Relaxed structures from a DFT study of interstitial H near the interface of SiO2 on Si0.5Ge0.5(001) strained to Si

They can include metastable forms and reference structures, such as a clean host or a free molecule. Learned potentials proposed many of the starting structures, and made any amorphous part.

A periodic cell (Ge44H7O69Si89, charge +1), relaxed in r2SCAN:
209
Lattice="10.8886 0 0 0 10.8886 0 0.5626 0.159 30.5215" pbc="T T T"
O 2.848 8.172 0.121
O 8.37 2.676 0.239
Si 4.388 4.149 0.612
Si 1.68 7.093 0.562
Si 3.923 9.33 0.602
Si 1.306 1.244 0.689
Si 7.275 1.549 0.741
Si 7.492 7.351 0.741
Si 9.127 9.107 0.726
Si 9.439 3.791 0.821
Si 2.79 5.404 1.843
Ge 0.127 8.236 1.944
Ge 5.606 8.233 1.912
Ge 5.715 2.806 2.032
Si 8.302 5.5 1.981
Si 2.804 10.887 1.985
Si 8.269 10.827 2.096
Ge 0.097 2.642 2.157
Ge 4.212 1.396 3.34
Ge 4.199 6.767 3.283
Si 1.523 4.099 3.367
Ge 9.704 6.797 3.41
Si 1.481 9.559 3.405
Ge 9.609 1.273 3.535
Si 7.012 4.165 3.459
Si 6.858 9.56 3.45
Si 2.87 8.182 4.715
Si 2.887 2.793 4.754
Si 8.315 2.771 4.84
Ge 0.163 5.401 4.835
Ge 5.547 5.441 4.816
Si 8.275 8.193 4.755
Ge 0.134 10.815 4.902
Ge 5.526 10.905 4.852
Ge 1.527 1.425 6.172
Ge 6.953 1.403 6.232
Si 4.186 4.095 6.226
Si 9.656 4.077 6.244
Ge 1.574 6.821 6.191
Ge 6.963 6.831 6.21
Si 4.149 9.509 6.194
Si 9.565 9.501 6.219
Ge 5.58 2.78 7.646
Si 2.856 5.424 7.641
Si 8.294 5.414 7.609
Ge 10.964 8.143 7.563
Ge 5.575 8.229 7.628
Si 2.862 10.924 7.554
Si 8.278 10.874 7.631
Ge 0.152 2.756 7.654
Si 1.28 9.751 8.801
Ge 4.183 1.369 9.02
Ge 4.267 6.753 9.046
Ge 9.639 6.765 9.038
Si 6.954 9.55 9.049
Ge 9.622 1.363 9.054
Si 1.548 4.077 9.053
Si 7 4.08 9.053
H 2.203 8.762 9.627
Ge 11.03 5.371 10.448
Si 8.295 8.168 10.397
Ge 5.564 10.897 10.439
Si 2.893 2.751 10.451
Si 8.309 2.753 10.478
Ge 5.644 5.381 10.492
Ge 10.997 10.879 10.512
Si 3.085 7.983 10.701
Si 9.595 9.461 11.826
Ge 1.586 1.362 11.869
Ge 6.923 1.399 11.885
Si 4.235 4.057 11.884
Si 9.67 4.059 11.896
Ge 1.511 6.71 11.92
Ge 7.026 6.805 11.884
Si 4.234 9.606 11.922
Ge 10.961 8.119 13.24
Ge 5.623 8.225 13.244
Si 8.227 10.796 13.183
Ge 11.077 2.718 13.28
Si 2.93 5.372 13.304
Si 8.357 5.408 13.306
Ge 5.577 2.785 13.393
Si 2.87 10.892 13.357
Ge 9.608 1.239 14.514
Si 1.47 9.436 14.579
Si 1.598 4.046 14.693
Ge 4.28 6.836 14.652
Si 6.942 9.536 14.705
Si 7.033 4.144 14.764
Ge 9.653 6.768 14.788
Ge 4.192 1.393 14.85
Si 10.943 10.719 15.877
Si 8.389 2.652 15.983
Si 2.814 8.159 15.986
Ge 11.141 5.375 16.119
Ge 5.833 5.703 16.148
Si 8.286 8.228 16.11
Ge 5.631 10.878 16.201
Si 3.037 2.978 16.255
O 1.091 0.9 16.559
Si 10.093 3.596 17.273
Si 7.33 1.161 17.443
Si 4.248 4.592 17.386
Si 1.843 6.573 17.419
Si 3.986 9.596 17.375
Si 9.459 9.749 17.399
Si 0.819 1.985 17.737
O 2.317 2.63 17.741
Ge 6.96 7.18 17.8
O 3.082 5.627 17.925
O 8.426 10.922 17.929
H 3.063 10.554 18.046
H 9.657 3.988 18.623
O 6.828 2.006 18.741
O 5.035 3.965 18.661
O 1.13 7.206 18.734
O 10.02 8.957 18.718
Si 5.349 8.554 18.909
O 11.227 1.158 19.038
Si 6.347 3.4 19.413
O 7.569 4.474 19.43
O 9.618 6.409 19.478
Si 10.66 7.664 19.475
Si 8.037 6.023 19.676
O 5.947 9.853 19.735
O 4.766 7.523 20.048
Si 10.951 1.222 20.633
O 5.886 3.102 20.912
O 9.361 1.173 20.994
O 11.067 8.131 20.964
O 0.708 2.604 21.13
Si 5.66 10.41 21.241
O 4.669 0.792 21.301
O 7.763 6.332 21.254
O 0.733 10.771 21.266
O 3.289 2.984 21.508
Si 4.574 7.667 21.659
Si 4.737 2.345 21.758
O 7.065 10.892 21.844
O 1.607 4.972 21.888
Si 10.961 9.438 21.916
Si 1.804 3.353 22.047
O 3.047 7.277 22.008
Si 8.619 0.257 22.123
O 4.956 9.195 22.061
O 9.38 9.717 22.159
O 5.531 6.661 22.474
Si 7.029 6.109 22.692
Si 2.339 6.072 22.824
O 7.012 4.55 23.146
O 5.223 2.53 23.293
O 0.81 9.161 23.315
O 8.754 0.986 23.55
O 1.526 2.821 23.544
O 3.485 5.242 23.611
O 1.347 6.678 23.938
O 7.708 6.974 23.88
Si 6.225 3.506 24.118
H 1.978 3.221 24.294
Si 0.676 8.045 24.474
O 10.027 7.733 24.764
Si 8.107 1.213 25.005
O 7.225 2.57 24.972
Si 3.932 5.123 25.15
O 5.361 4.383 25.172
Si 8.588 7.217 25.215
O 7.204 10.802 25.411
O 2.765 4.199 25.807
O 4.038 6.58 25.829
O 1.363 8.579 25.818
O 9.335 1.428 26.034
O 8.717 5.807 26.021
O 7.968 8.365 26.184
O 5.447 8.835 26.188
H 2.81 10.595 26.335
Si 6.892 9.557 26.408
O 0.775 2.683 26.654
Si 4.557 7.673 26.906
Si 2.152 9.432 26.939
Si 10.174 2.235 27.144
Si 2.05 3.564 27.106
O 9.379 3.612 27.495
Si 8.98 5.188 27.492
O 3.277 8.42 27.565
O 3.134 2.621 27.844
O 5.294 4.176 27.917
O 6.921 10.178 27.914
O 5.435 6.856 28.009
O 1.64 4.78 28.079
O 1.113 9.957 28.071
O 5.407 1.474 28.235
O 10.194 6.042 28.182
O 7.62 5.353 28.347
O 10.373 1.198 28.384
Si 4.587 2.837 28.51
Si 6.033 5.467 28.588
Si 6.169 0.246 28.976
Si 0.593 5.544 29.036
Si 11.029 10.767 29.072
O 9.908 9.75 29.675
O 1.408 6.741 29.761
H 7.759 7.271 29.834
O 5.096 10.238 29.804
O 7.253 0.921 29.963
O 4.441 3.131 30.103
O 10.924 4.489 30.118
H 2.429 2.297 30.201
O 5.751 5.403 30.196
O 0.943 0.321 30.405

A periodic cell (Ge44H7O69Si89, charge +1), relaxed in r2SCAN:
209
Lattice="10.8886 0 0 0 10.8886 0 0.5626 0.159 30.5215" pbc="T T T"
O 2.865 8.13 0.122
O 8.372 2.652 0.237
Si 4.387 4.132 0.61
Si 1.684 7.066 0.565
Si 3.928 9.3 0.598
Si 1.305 1.223 0.687
Si 7.276 1.528 0.745
Si 7.489 7.339 0.733
Si 9.129 9.092 0.723
Si 9.438 3.769 0.817
Si 2.789 5.378 1.85
Ge 0.131 8.218 1.94
Ge 5.617 8.224 1.924
Ge 5.714 2.788 2.028
Si 8.292 5.482 1.966
Si 2.8 10.851 1.972
Si 8.273 10.808 2.102
Ge 0.096 2.62 2.156
Ge 4.217 1.351 3.313
Ge 4.199 6.753 3.277
Si 1.524 4.066 3.372
Ge 9.693 6.779 3.393
Si 1.481 9.538 3.41
Ge 9.614 1.253 3.543
Si 7.011 4.148 3.455
Si 6.877 9.54 3.472
Si 2.871 2.707 4.731
Si 2.883 8.166 4.717
Si 8.313 2.756 4.838
Ge 0.14 5.375 4.813
Ge 5.543 5.43 4.809
Si 8.304 8.179 4.78
Ge 0.136 10.791 4.912
Ge 5.531 10.892 4.855
Ge 1.541 1.361 6.208
Ge 6.958 1.393 6.24
Si 4.2 4.005 6.157
Si 9.652 4.058 6.246
Ge 1.519 6.834 6.16
Ge 6.979 6.8 6.208
Si 4.14 9.516 6.204
Si 9.608 9.474 6.267
Si 2.661 5.206 7.433
Ge 11.027 2.715 7.645
Si 8.306 5.405 7.62
Ge 5.64 8.275 7.585
Si 2.84 10.855 7.626
Si 8.302 10.877 7.635
Ge 5.579 2.77 7.659
Ge 0.145 8.167 7.651
H 3.646 6.031 8.335
Ge 4.183 1.353 9.019
Ge 9.646 6.766 9.037
Si 1.511 9.537 9.045
Ge 9.631 1.344 9.079
Si 1.499 4.031 9.083
Si 6.987 4.098 9.054
Si 6.979 9.58 9.072
Ge 4.481 7.084 9.325
Si 8.316 8.18 10.408
Si 2.901 2.74 10.456
Si 8.309 2.764 10.479
Ge 11.03 5.395 10.466
Si 2.829 8.281 10.534
Ge 11.034 10.85 10.49
Ge 5.563 10.91 10.464
Ge 5.68 5.4 10.559
Si 9.608 9.49 11.835
Ge 1.57 1.366 11.874
Ge 6.925 1.418 11.893
Si 4.216 4.077 11.893
Si 9.669 4.073 11.901
Ge 1.546 6.774 11.872
Ge 7.06 6.843 11.931
Si 4.192 9.619 11.912
Ge 10.967 8.125 13.23
Ge 5.598 8.259 13.235
Si 8.228 10.814 13.189
Ge 11.076 2.736 13.283
Si 2.92 5.422 13.286
Si 8.377 5.423 13.332
Ge 5.573 2.806 13.394
Si 2.875 10.921 13.367
Ge 9.611 1.254 14.521
Si 1.47 9.451 14.573
Si 1.598 4.082 14.678
Ge 4.282 6.857 14.652
Si 6.931 9.554 14.7
Si 7.032 4.159 14.768
Ge 9.668 6.791 14.801
Ge 4.189 1.417 14.86
Si 10.947 10.73 15.879
Si 8.386 2.665 15.987
Si 2.813 8.177 15.986
Ge 11.147 5.39 16.128
Ge 5.835 5.722 16.146
Si 8.283 8.25 16.106
Si 3.034 3.012 16.248
Ge 5.63 10.896 16.205
O 1.098 0.91 16.56
Si 10.092 3.609 17.272
Si 7.33 1.173 17.447
Si 4.25 4.613 17.386
Si 1.848 6.591 17.422
Si 3.986 9.61 17.378
Si 9.459 9.764 17.398
Si 0.818 1.999 17.732
O 2.309 2.66 17.73
Ge 6.964 7.194 17.797
O 3.091 5.652 17.932
O 8.428 10.937 17.933
H 3.065 10.565 18.056
H 9.661 3.999 18.625
O 6.827 2.016 18.745
O 5.035 3.977 18.657
O 1.133 7.224 18.736
O 10.017 8.968 18.718
Si 5.351 8.562 18.907
O 11.233 1.171 19.037
Si 6.345 3.412 19.412
O 7.569 4.485 19.428
O 9.62 6.418 19.477
Si 10.659 7.676 19.473
Si 8.039 6.033 19.673
O 5.949 9.86 19.735
O 4.773 7.53 20.048
Si 10.95 1.23 20.63
O 5.88 3.116 20.911
O 9.36 1.179 20.989
O 11.065 8.139 20.964
O 0.703 2.613 21.131
Si 5.659 10.417 21.239
O 4.668 0.8 21.298
O 7.766 6.337 21.254
O 0.731 10.78 21.266
O 3.284 2.987 21.508
Si 4.58 7.674 21.659
Si 4.735 2.353 21.755
O 7.064 10.901 21.844
O 1.606 4.979 21.886
Si 10.959 9.446 21.916
Si 1.8 3.359 22.046
O 3.053 7.281 22.007
Si 8.618 0.265 22.119
O 4.957 9.203 22.061
O 9.378 9.724 22.159
O 5.535 6.67 22.478
Si 7.033 6.112 22.691
Si 2.342 6.076 22.821
O 7.013 4.552 23.147
O 5.221 2.535 23.291
O 0.808 9.167 23.315
O 8.753 0.993 23.547
O 1.521 2.829 23.543
O 3.486 5.243 23.609
O 1.353 6.683 23.937
O 7.717 6.972 23.879
Si 6.224 3.508 24.117
H 1.979 3.225 24.292
Si 0.68 8.049 24.472
O 10.034 7.732 24.771
Si 8.102 1.211 25.001
O 7.22 2.568 24.972
Si 3.93 5.12 25.147
O 5.361 4.384 25.172
Si 8.594 7.213 25.215
O 7.202 10.797 25.405
O 2.766 4.191 25.802
O 4.031 6.575 25.831
O 1.373 8.585 25.813
O 9.33 1.421 26.032
O 8.722 5.804 26.023
O 7.971 8.361 26.183
O 5.449 8.824 26.188
H 2.817 10.599 26.349
Si 6.893 9.55 26.403
O 0.775 2.669 26.648
Si 4.557 7.665 26.906
Si 2.158 9.431 26.941
Si 10.173 2.225 27.14
Si 2.05 3.551 27.099
O 9.382 3.604 27.493
Si 8.98 5.179 27.493
O 3.281 8.416 27.568
O 3.134 2.608 27.837
O 5.296 4.159 27.917
O 6.924 10.17 27.909
O 5.434 6.842 28.007
O 1.638 4.765 28.074
O 1.113 9.946 28.072
O 5.403 1.456 28.243
O 10.193 6.03 28.19
O 7.619 5.341 28.347
O 10.371 1.187 28.38
Si 4.584 2.822 28.509
Si 6.032 5.453 28.586
Si 6.169 0.227 28.977
Si 0.594 5.524 29.036
Si 11.024 10.756 29.069
O 9.903 9.737 29.672
O 1.411 6.717 29.765
H 7.739 7.277 29.826
O 5.101 10.208 29.8
O 7.25 0.898 29.97
O 4.432 3.118 30.101
O 10.927 4.464 30.116
H 2.433 2.271 30.197
O 5.748 5.388 30.194
O 0.932 0.307 30.406

A periodic cell (Ge44H7O69Si89, charge +1), relaxed in r2SCAN:
209
Lattice="10.8886 0 0 0 10.8886 0 0.5626 0.159 30.5215" pbc="T T T"
O 2.859 8.145 0.128
O 8.375 2.66 0.243
Si 4.386 4.119 0.602
Si 1.683 7.07 0.561
Si 3.93 9.31 0.604
Si 1.306 1.229 0.69
Si 7.275 1.535 0.738
Si 7.49 7.334 0.738
Si 9.127 9.088 0.719
Si 9.442 3.776 0.825
Si 2.784 5.363 1.831
Ge 0.126 8.216 1.937
Ge 5.613 8.216 1.921
Ge 5.718 2.793 2.032
Si 8.303 5.486 1.982
Si 2.803 10.866 1.982
Si 8.262 10.805 2.089
Ge 0.099 2.623 2.161
Ge 4.213 1.378 3.331
Ge 4.201 6.723 3.254
Si 1.525 4.072 3.379
Ge 9.705 6.782 3.412
Si 1.479 9.535 3.399
Ge 9.6 1.253 3.527
Si 7.016 4.148 3.461
Si 6.869 9.541 3.466
Si 2.856 8.114 4.675
Si 2.896 2.758 4.764
Si 8.317 2.752 4.842
Ge 0.159 5.381 4.835
Ge 5.553 5.43 4.813
Si 8.299 8.185 4.778
Ge 5.515 10.891 4.849
Ge 0.119 10.788 4.892
Si 4.152 9.425 6.131
Ge 1.505 1.401 6.173
Ge 6.964 1.369 6.232
Si 4.18 4.094 6.222
Ge 1.56 6.798 6.197
Ge 6.969 6.823 6.213
Si 9.659 4.056 6.251
Si 9.6 9.478 6.262
Si 2.64 10.645 7.425
Ge 5.656 2.845 7.608
Si 2.867 5.426 7.64
Si 8.317 5.425 7.61
Ge 5.566 8.208 7.63
Ge 11.023 8.15 7.622
Si 8.293 10.864 7.643
Ge 0.153 2.739 7.671
H 3.716 0.576 8.22
Si 1.541 4.092 9.048
Ge 9.65 6.769 9.043
Si 6.949 9.548 9.042
Ge 9.629 1.349 9.07
Si 7.021 4.134 9.077
Ge 4.205 6.805 9.062
Si 1.47 9.487 9.078
Ge 4.454 1.632 9.28
Si 8.299 8.177 10.4
Si 2.848 2.815 10.526
Si 8.32 2.764 10.484
Ge 5.611 5.435 10.486
Ge 11.037 5.389 10.465
Si 2.866 8.203 10.461
Ge 5.622 10.865 10.53
Ge 11.017 10.854 10.489
Si 9.597 9.485 11.832
Ge 1.559 1.35 11.883
Ge 6.959 1.428 11.932
Si 4.239 4.115 11.918
Si 9.672 4.075 11.901
Ge 1.545 6.786 11.862
Ge 7.015 6.828 11.886
Si 4.16 9.575 11.883
Ge 10.96 8.12 13.223
Ge 5.595 8.256 13.22
Si 8.247 10.811 13.214
Ge 11.075 2.739 13.287
Si 2.917 5.445 13.295
Si 8.349 5.425 13.304
Ge 5.569 2.807 13.406
Si 2.871 10.896 13.353
Ge 9.621 1.26 14.538
Si 1.459 9.446 14.572
Si 1.601 4.087 14.675
Ge 4.281 6.874 14.659
Si 6.923 9.549 14.696
Si 7.031 4.163 14.77
Ge 9.649 6.784 14.782
Ge 4.181 1.403 14.85
Si 10.95 10.728 15.888
Si 8.384 2.67 15.993
Si 2.808 8.185 15.992
Ge 11.136 5.39 16.116
Ge 5.83 5.726 16.145
Si 8.277 8.244 16.1
Si 3.032 3.005 16.241
Ge 5.625 10.892 16.202
O 1.109 0.895 16.576
Si 10.095 3.608 17.273
Si 7.324 1.171 17.444
Si 4.246 4.61 17.378
Si 1.839 6.589 17.415
Si 3.982 9.614 17.386
Si 9.453 9.759 17.395
Si 0.822 1.996 17.735
O 2.312 2.66 17.728
Ge 6.962 7.191 17.797
O 3.08 5.644 17.921
O 8.422 10.934 17.927
H 3.073 10.573 18.074
H 9.672 4 18.628
O 6.818 2.011 18.744
O 5.031 3.977 18.651
O 1.126 7.217 18.731
O 10.008 8.962 18.714
Si 5.35 8.56 18.909
O 11.231 1.177 19.042
Si 6.339 3.409 19.408
O 7.565 4.479 19.423
O 9.616 6.413 19.477
Si 10.654 7.671 19.47
Si 8.035 6.027 19.671
O 5.951 9.856 19.737
O 4.771 7.527 20.048
Si 10.945 1.23 20.634
O 5.872 3.117 20.908
O 9.355 1.175 20.992
O 11.063 8.137 20.96
O 0.694 2.611 21.141
Si 5.657 10.414 21.24
O 4.667 0.797 21.295
O 7.761 6.331 21.252
O 0.727 10.777 21.266
O 3.278 2.981 21.512
Si 4.577 7.671 21.659
Si 4.731 2.35 21.755
O 7.06 10.897 21.85
O 1.603 4.976 21.889
Si 10.956 9.442 21.913
O 3.051 7.277 22.006
Si 8.615 0.259 22.122
Si 1.796 3.357 22.052
O 4.953 9.201 22.061
O 9.375 9.719 22.158
O 5.533 6.668 22.479
Si 7.03 6.108 22.69
Si 2.341 6.073 22.822
O 7.011 4.548 23.145
O 5.221 2.53 23.289
O 0.807 9.162 23.312
O 8.754 0.985 23.55
O 1.519 2.829 23.551
O 3.485 5.238 23.608
O 1.354 6.681 23.94
O 7.717 6.967 23.877
Si 6.223 3.504 24.115
H 1.978 3.226 24.298
Si 0.68 8.048 24.472
O 10.034 7.73 24.769
Si 8.102 1.207 25.004
O 7.219 2.564 24.971
Si 3.93 5.117 25.147
O 5.36 4.38 25.171
Si 8.594 7.209 25.213
O 7.203 10.794 25.411
O 2.765 4.192 25.805
O 4.033 6.574 25.827
O 1.37 8.587 25.812
O 9.33 1.42 26.035
O 8.724 5.799 26.02
O 7.971 8.356 26.183
O 5.45 8.823 26.19
H 2.821 10.596 26.347
Si 6.894 9.546 26.406
O 0.775 2.67 26.648
Si 4.556 7.663 26.905
Si 2.159 9.43 26.94
Si 10.174 2.225 27.142
Si 2.05 3.55 27.101
O 9.383 3.602 27.495
Si 8.981 5.178 27.492
O 3.279 8.413 27.566
O 3.133 2.606 27.838
O 5.297 4.154 27.911
O 6.927 10.16 27.915
O 5.431 6.838 28.006
O 1.637 4.763 28.079
O 1.117 9.949 28.072
O 5.402 1.446 28.22
O 10.193 6.03 28.188
O 7.618 5.34 28.343
O 10.374 1.187 28.381
Si 4.589 2.813 28.499
Si 6.031 5.447 28.582
Si 6.17 0.228 28.972
Si 0.594 5.529 29.037
Si 11.028 10.757 29.07
O 9.908 9.737 29.67
O 1.413 6.726 29.757
H 7.745 7.259 29.832
O 5.104 10.218 29.807
O 7.249 0.918 29.955
O 4.453 3.094 30.095
O 10.928 4.476 30.124
H 2.434 2.283 30.204
O 5.746 5.379 30.189
O 0.938 0.311 30.406

A periodic cell (Ge44H7O69Si89, net moment 1 μB), relaxed in r2SCAN:
209
Lattice="10.8886 0 0 0 10.8886 0 0.5626 0.159 30.5215" pbc="T T T"
O 2.862 8.153 0.124
O 8.378 2.66 0.244
Si 4.395 4.138 0.628
Si 1.69 7.079 0.579
Si 3.933 9.312 0.618
Si 1.315 1.231 0.705
Si 9.134 9.096 0.74
Si 7.28 1.537 0.755
Si 9.447 3.774 0.832
Si 7.497 7.34 0.754
Si 2.796 5.39 1.86
Ge 5.615 8.219 1.936
Ge 5.719 2.79 2.045
Si 8.311 5.486 1.989
Ge 0.137 8.225 1.956
Si 2.81 10.867 1.997
Si 8.271 10.813 2.11
Ge 0.102 2.625 2.172
Ge 4.202 6.755 3.302
Ge 4.218 1.372 3.353
Si 1.532 4.08 3.383
Ge 9.714 6.782 3.418
Si 1.487 9.545 3.425
Si 7.02 4.151 3.468
Si 6.871 9.544 3.477
Ge 9.613 1.255 3.552
Si 2.874 8.168 4.739
Si 2.889 2.761 4.768
Ge 0.17 5.387 4.846
Ge 5.558 5.428 4.828
Si 8.305 8.183 4.779
Si 8.317 2.754 4.853
Ge 0.143 10.805 4.924
Ge 5.524 10.882 4.875
Ge 1.545 1.395 6.203
Ge 6.958 1.383 6.247
Si 4.195 4.066 6.223
Ge 1.567 6.807 6.21
Ge 6.976 6.825 6.214
Si 4.142 9.499 6.229
Si 9.659 4.062 6.253
Si 9.601 9.482 6.259
Si 2.863 5.392 7.625
Si 8.295 5.403 7.612
Ge 5.571 8.192 7.639
Ge 11.014 8.151 7.629
Si 2.816 10.864 7.614
Si 8.281 10.852 7.648
Ge 0.155 2.739 7.66
Ge 5.58 2.759 7.66
Ge 4.173 1.344 9.021
Ge 4.224 6.739 9.042
Ge 9.642 6.753 9.034
Si 1.456 9.55 9.011
Ge 9.634 1.339 9.06
Si 1.545 4.071 9.052
Si 6.995 4.078 9.056
Si 6.938 9.538 9.061
H 3.691 9.329 9.326
Si 2.889 2.742 10.448
Si 8.3 8.166 10.397
Si 2.969 8.297 10.358
Si 8.328 2.76 10.473
Ge 5.62 5.386 10.48
Ge 11.056 5.397 10.453
Ge 11.013 10.843 10.495
Ge 5.561 10.898 10.471
Ge 1.578 6.816 11.819
Si 9.592 9.474 11.828
Ge 1.567 1.356 11.861
Ge 6.931 1.419 11.879
Si 4.226 4.062 11.875
Si 9.683 4.08 11.885
Ge 7.006 6.813 11.871
Si 4.197 9.592 11.913
Si 2.926 5.426 13.248
Ge 10.976 8.114 13.205
Ge 5.603 8.243 13.229
Si 8.226 10.812 13.18
Ge 11.079 2.734 13.27
Si 8.349 5.42 13.289
Ge 5.569 2.796 13.386
Si 2.866 10.899 13.35
Ge 9.615 1.25 14.508
Ge 4.28 6.845 14.639
Si 1.461 9.442 14.565
Si 1.606 4.087 14.65
Si 7.03 4.152 14.749
Si 6.933 9.545 14.688
Ge 4.182 1.401 14.84
Ge 9.655 6.781 14.762
Si 10.944 10.725 15.87
Si 8.383 2.659 15.971
Si 2.811 8.168 15.972
Ge 11.142 5.386 16.096
Ge 5.832 5.711 16.134
Si 8.288 8.24 16.091
Si 3.034 3.008 16.226
Ge 5.624 10.887 16.192
O 1.096 0.894 16.568
Si 10.089 3.609 17.249
Si 7.326 1.167 17.43
Si 4.247 4.606 17.372
Si 1.842 6.582 17.401
Si 3.983 9.599 17.369
Si 9.455 9.758 17.384
Si 0.815 2.003 17.718
O 2.306 2.663 17.714
Ge 6.961 7.189 17.781
O 3.083 5.641 17.921
O 8.422 10.93 17.926
H 3.067 10.55 18.059
H 9.664 4.003 18.603
O 6.824 2.012 18.734
O 5.025 3.974 18.656
O 1.127 7.212 18.722
O 10.014 8.967 18.713
Si 5.352 8.555 18.896
O 11.233 1.193 19.039
Si 6.341 3.407 19.397
O 7.564 4.481 19.427
O 9.615 6.415 19.475
Si 10.656 7.67 19.456
Si 8.031 6.033 19.659
O 5.949 9.852 19.734
O 4.779 7.525 20.049
Si 10.949 1.234 20.627
O 5.881 3.109 20.902
O 9.359 1.18 20.992
O 11.067 8.133 20.951
O 0.699 2.607 21.155
O 7.763 6.336 21.247
Si 5.66 10.412 21.233
O 4.668 0.794 21.298
O 0.727 10.777 21.254
O 3.286 2.984 21.513
Si 4.739 2.349 21.749
Si 4.585 7.671 21.656
O 7.062 10.899 21.844
O 1.609 4.974 21.897
Si 10.957 9.44 21.898
O 3.058 7.277 22.009
Si 8.618 0.259 22.115
Si 1.804 3.355 22.057
O 4.957 9.201 22.062
O 9.376 9.717 22.146
O 5.539 6.671 22.484
Si 7.038 6.113 22.686
Si 2.346 6.076 22.826
O 7.017 4.553 23.143
O 5.228 2.533 23.285
O 0.806 9.165 23.3
O 8.757 0.977 23.549
O 1.536 2.828 23.559
O 3.488 5.244 23.617
O 1.353 6.687 23.937
O 7.729 6.969 23.876
Si 6.23 3.507 24.111
H 1.996 3.229 24.304
Si 0.684 8.058 24.467
O 10.038 7.744 24.776
Si 8.11 1.209 25.003
O 7.229 2.567 24.963
O 5.367 4.38 25.169
Si 3.937 5.119 25.154
Si 8.599 7.217 25.217
O 7.206 10.801 25.415
O 2.773 4.192 25.811
O 4.044 6.575 25.833
O 1.385 8.603 25.798
O 9.34 1.429 26.028
O 8.734 5.809 26.025
O 7.969 8.364 26.182
O 5.45 8.829 26.197
Si 6.894 9.555 26.414
H 2.829 10.605 26.365
O 0.782 2.675 26.656
Si 4.56 7.667 26.915
Si 2.16 9.436 26.945
Si 10.178 2.229 27.146
Si 2.055 3.558 27.112
O 9.386 3.608 27.491
Si 8.988 5.185 27.498
O 3.276 8.412 27.566
O 3.139 2.615 27.848
O 5.299 4.165 27.919
O 6.926 10.175 27.918
O 5.436 6.845 28.014
O 1.64 4.777 28.076
O 1.104 9.946 28.065
O 5.405 1.46 28.243
O 10.2 6.035 28.194
O 7.621 5.346 28.34
O 10.372 1.186 28.379
Si 4.591 2.828 28.52
Si 6.036 5.455 28.596
Si 6.173 0.236 28.99
Si 0.599 5.532 29.05
Si 11.03 10.759 29.079
O 9.912 9.744 29.684
O 1.418 6.725 29.772
H 7.758 7.27 29.845
O 5.106 10.22 29.813
O 7.26 0.917 29.965
O 4.446 3.125 30.108
O 10.929 4.465 30.117
H 2.445 2.287 30.222
O 5.758 5.388 30.2
O 0.958 0.319 30.395
